Calculated properties

## antifluorite Mg$_2$Ge, Mo at the Mg position, 1 in 32
TPSS results
remark: doubtful: the moment doesn't fit the electron count, so bands are partly filled on this k-mesh
calculated energy of the lowest unoccupied state relative to the highest occupied state: 0.000 eV

## ZrS3 (P21/m), Cu substituting for S (site 1 of 3), 1 in 24
HSE06+D3(BJ) results
calculated energy of the lowest unoccupied state relative to the highest occupied state: 0.000 eV
maximum local spin moment: 0.078 μ_B

## monoclinic ZrVO$_4$ (C2/m, #12)
PBEsol results
calculated energy of the lowest unoccupied state relative to the highest occupied state: 0.201 eV

## hexagonal CaIn$_2$Bi$_2$ (P6$_3$/mmc, #194)
PBEsol results
calculated energy of the lowest unoccupied state relative to the highest occupied state: 0.000 eV

## Sn6Ge3Si5 (Cm), Ga substituting for Sn (site 3 of 6), 1 in 18
SOGGA results
calculated energy of the lowest unoccupied state relative to the highest occupied state: 0.000 eV

## stannite-type Cu$_2$CdSiTe$_4$, Bi at the Cd position, 1 in 4
LDA results
calculated energy of the lowest unoccupied state relative to the highest occupied state: 0.000 eV

## Cd4S3Te (R3m), Cl substituting for S (site 2 of 3), 1 in 12
r²SCAN+rVV10 results
calculated energy of the lowest unoccupied state relative to the highest occupied state: 0.000 eV

## tetragonal K$_2$NiBr$_5$ (I4mm, #107), S at the Br position (5-fold site), 1 in 20
PBEsol results
calculated energy of the lowest unoccupied state relative to the highest occupied state: 0.000 eV